Task: estimate the DD-PBE0 on HSE06 geometries result for Ag on Hf's site in monoclinic HfO2 in P21/c (charge 0, spin 1/2, about C1 symmetry, nucleus: O with 3 Hf at 2.07 to 2.15 Å, 2.68 Å from the atom with the most spin).
Answer: ¹⁷O hyperfine coupling (A_xx + A_yy + A_zz)/3 -3.93 MHz, electron–nuclear dipolar coupling constant T for ¹⁷O (A∥ = A_iso + 2T) -4.44 MHz, eQV_zz/h at the ¹⁷O nucleus 1.09 MHz and ∫(ρ↑ − ρ↓) dV over the atom's Voronoi cell 0.024 electrons

Task: estimate the hybrid DFT (HSE06) result for the vacancy-H pair (V_{O}–H_{i}) in low quartz (silicon(IV) oxide) (spin magnetic moments of 0 and 1 μB in charge states +3 and +2, respectively) (remark: one charge is never the lowest (negative U); the pair isn't bound at some charges; an unsure charge correction; such energies were too low in their lab check).
Answer: vertical luminescence energy for conduction-band electron capture, initial defect charge +3 2.25 eV, optical ionization energy (vertical) for electron detrapping from charge +2 6.70 eV, vertical emission energy for radiative hole capture at charge state +2 1.12 eV and E_opt (vertical), hole photoionization to the valence band from charge +3 5.58 eV

Task: estimate the HSE06 on r²SCAN+rVV10 geometries result for a free-standing (11-20) film of 8 cation layers cut from hexagonal (P-3m1) La2O3 (indexed on a 3.9 × 3.9 × 6.1 Å cell, with 2 HF taken up on each face per 41 Å² cell) (remark: not checked against measurements; sensitive to the arrangement of H; the k-mesh can miss a band edge).
Answer: ionisation energy I (mean of top and bottom faces) 5.79 eV, electron affinity averaged over both surfaces 0.86 eV and theoretical band gap (counting any surface states) 4.92 eV

Q: What does DFT (r2SCAN) give for Y at the coincidence interface of Mo(110) with Al-terminated α-Al2O3(0001) (substituting for Mo 0.6 Å from the interface plane, towards the Al2O3, one solute atom per 0.77 nm², matched at 11:4 surface cells, rotated by 7.1°, Al2O3 strained by 2.4% and -3.9%) (remark: not checked against measurements; an idealized interface, with no sites tried inside the Al2O3; the cell's two interfaces act on each other across the thin layer)?
A: The segregation energy relative to a substitutional site in bulk Mo (negative = favorable segregation) is -3.22 eV.